{"formula": "Hf₃Ge₂", "sg": "P4/mbm", "case": "substitutional rhodium on the germanium site, sublattice concentration 1/12", "xc": "hybrid DFT (HSE06)", "ΔE_sub [eV]": 0.7}
{"formula": "La₃Mo₂WN₆", "sg": "C2/m", "xc": "DFT (r2SCAN)", "volume per atom [Å3/atom]": 14}
{"formula": "Fe5Pt2PdNi2", "sg": "P4/mmm", "xc": "DFT (r2SCAN)", "magnetization M [μB/atom]": 1.7}
{"formula": "Fe3As", "sg": "P63/mmc", "case": "(10-10) surface, 4.3 Å film", "xc": "DFT (LDA)", "calculated bandgap [eV]": 0.0}